Computed values

Task: estimate the rev-vdW-DF2 result for AlBN2 (P-6m2).
Answer: calculated smallest direct gap 2.356 eV

Task: estimate the PET-MAD-S 1.6 (machine-learned potential) result for ZrSi2O6 (C2).
Answer: volume 15.5 Å³ per atom